{"formula": "zinc-blende GaAs", "sg": "F-43m", "case": "B on Ga's site next to Cu on Ga's site, charge 0, atom: As with 1 B at 2.13 Å, 1 Cu at 2.40 Å and 2 Ga at 2.48 to 2.52 Å, 2.1 Å from the defect", "xc": "HSE06 ΔSCF on r2SCAN geometries", "remark": "such values missed their lab check; the ground state's spin is unsure; one k-point can split like atoms by about 0.3 eV; less sure, as charge may have moved towards the hole", "As 3d XPS chemical shift relative to the defect-free host [eV]": -0.22}
{"formula": "cation-terminated In0.5Ga0.5As(001) capped with Al2O3", "case": "As atom (bonded to 1 Si at 2.52 Å, 1 Ga at 2.59 Å and 2 In at 2.63 to 2.67 Å; bonded to the added Si; 1.9 Å into the In0.5Ga0.5As from the interface) at a Ga dangling bond (backed by two As and one O) with Si in place of the Ga (charge +1; spin moment 1 μB; 0.5 Å into the In0.5Ga0.5As from the interface) in a stack", "xc": "r2SCAN ΔSCF on HSE06 geometries", "remark": "atoms' shifts narrowly missed their lab check; one small model of the interface; the alloy is an ordered stand-in; the mean of any spin-split line; the defect has rebonded away from its first site", "As 3d core-level shift relative to the same atom in the defect-free structure [eV]": 0.48}
{"formula": "zinc blende AlAs", "case": "hydrogen interstitial complexed with a hydrogen interstitial, charge 0, atom: As with 4 Al at 2.46 to 2.49 Å, 2.5 Å from the defect", "xc": "HSE06 ΔSCF on r2SCAN geometries", "remark": "such values missed their lab check; one k-point can split like atoms by about 0.3 eV", "As 3d XPS chemical shift relative to the defect-free host [eV]": 0.01}